Simulation summary

Sn3S2Se4 [P3m1] / rVV10 / direction-averaged hole mass mh (harmonic mean): 0.635 m_0 / G_VRH: 17.90 GPa / Young's modulus E in the Hill approximation: 45.92 GPa / elastic constant C11: 98.26 GPa / elastic constant C12: 29.94 GPa
BaSn2Te3 [P-3m1] / BLYP / direction-averaged hole mass mh (harmonic mean): 0.235 m_0
MgLi2SnSSe3 [Cm, No. 8] / r2SCAN (remark: doubtful) / direction-averaged hole mass mh (harmonic mean): 0.664 m_0
MgZnSe2 [R3m] / PBEsol / direction-averaged hole mass mh (harmonic mean): 0.310 m_0 / G_VRH: 19.87 GPa / Young's modulus E in the Hill approximation: 53.20 GPa / elastic constant C11: 87.04 GPa / elastic constant C12: 40.34 GPa
MgCd3At8 [I-42m, No. 121] / rVV10 / direction-averaged hole mass mh (harmonic mean): 0.401 m_0 / G_VRH: 5.70 GPa / Young's modulus E in the Hill approximation: 15.34 GPa / highest Γ-point phonon frequency of the simulation cell: 253.0 cm⁻¹ / mixing energy relative to MgAt2 and CdAt2 in the P42/nmc structure: 0.606 meV atom⁻¹ / Poisson's ratio (Voigt–Reuss–Hill average): 0.345
GaAl3P3Sb [Amm2, No. 38] / TASK / direction-averaged hole mass mh (harmonic mean): 0.286 m_0
AlAsO4 [Cmmm, No. 65] / BLYP / direction-averaged hole mass mh (harmonic mean): 1.313 m_0
SrCdS2O8 [P-3m1, No. 164] / r2SCAN (remark: doubtful) / direction-averaged hole mass mh (harmonic mean): 2.686 m_0
Zr2Ni2AlSb [I-42d] / r2SCAN (remark: doubtful) / direction-averaged hole mass mh (harmonic mean): 0.789 m_0
CaAg2Se2 [P-3m1, No. 164] / PBEsol / direction-averaged hole mass mh (harmonic mean): 0.195 m_0 / G_VRH: 24.23 GPa / Young's modulus E in the Hill approximation: 64.16 GPa / elastic constant C11: 96.50 GPa / elastic constant C12: 48.01 GPa
Cs2LiIrCl6 [P-3m1] / mBJ (remark: doubtful) / direction-averaged hole mass mh (harmonic mean): 4.029 m_0
LiScC [F-43m, No. 216] / PBEsol / direction-averaged hole mass mh (harmonic mean): 0.911 m_0 / G_VRH: 67.32 GPa / Young's modulus E in the Hill approximation: 168.3 GPa / elastic constant C11: 261.2 GPa / elastic constant C12: 37.51 GPa
In2GaAlO6 [P-6m2] / LDA / direction-averaged hole mass mh (harmonic mean): 1.792 m_0
Ba2PbF6 [Immm] / LDA / direction-averaged hole mass mh (harmonic mean): 3.091 m_0
In2MnZnF6 [Fm-3m, No. 225] / PBEsol+SOC (remark: doubtful) / direction-averaged hole mass mh (harmonic mean): 2.000 m_0
K2AlGaS4 [C2, No. 5] / AK13 / direction-averaged hole mass mh (harmonic mean): 2.843 m_0
FrBrCl [C2/m] / AK13 (remark: doubtful) / direction-averaged hole mass mh (harmonic mean): 2.449 m_0
LaHBrI [P63mc] / r²SCAN+rVV10 / direction-averaged hole mass mh (harmonic mean): 1.355 m_0
Al3P2As [Imm2, No. 44] / PBEsol / direction-averaged hole mass mh (harmonic mean): 0.352 m_0 / G_VRH: 43.60 GPa / Young's modulus E in the Hill approximation: 111.1 GPa / Poisson's ratio (Voigt–Reuss–Hill average): 0.274 / Vickers hardness HV from an empirical formula: 6.583 GPa
Zn2GeSiAs4 [I-4, No. 82] / mBEEF / direction-averaged hole mass mh (harmonic mean): 0.176 m_0
Pb3CdSTe3 [R3m] / PBEsol / direction-averaged hole mass mh (harmonic mean): 0.242 m_0 / G_VRH: 20.64 GPa / Young's modulus E in the Hill approximation: 54.57 GPa / elastic constant C11: 78.52 GPa / elastic constant C12: 36.69 GPa
RaPtBr6 [R-3m, No. 166] / SOGGA / direction-averaged hole mass mh (harmonic mean): 1.171 m_0
Pb2ZnO2Cl2 [C2/m] / BEEF-vdW / direction-averaged hole mass mh (harmonic mean): 1.259 m_0 / G_VRH: 14.78 GPa / Young's modulus E in the Hill approximation: 37.46 GPa / Poisson's ratio (Voigt–Reuss–Hill average): 0.268
BaSnSeO6 [P312, No. 149] / PBEsol+D3(BJ) (remark: doubtful) / direction-averaged hole mass mh (harmonic mean): 2.928 m_0